Simulation summary

formula	symmetry	case	functional	result
α-BaZrP2O8	-	-	rMS-RPBEl	formation energy per atom -2.77 eV per atom
monoclinic ordered Cd0.25Hg0.25Zn0.5Te0.75Se0.25	Cm	-	hybrid DFT (HSE06)	formation energy per atom -0.55 eV per atom
tetragonal BaAuZn2Si	I4mm	-	DFT (LDA)	mean atomic volume 20.0 Å³ per atom
cubic In2MnZnF6	Fm-3m	-1% equibiaxial strain in (110)	MACE-MPA-0 (machine-learned potential)	energy relative to the unstrained structure 1.054 meV per atom; average in-plane normal stress (+ tensile, − compressive) -1.104 GPa